Simulation summary

| Compound | Symmetry | System | Method | Magnetic ions' share of the states at the poorer edge of the gap by DMFT, taken as 0 if there is no gap or a wide band sets it [%] |
|---|---|---|---|---|
| Ti₃Pt | Pm-3n | double counting: fixed, kelvin: 600 | r2SCAN+DMFT at 600 K with a fixed double counting | 0.00 |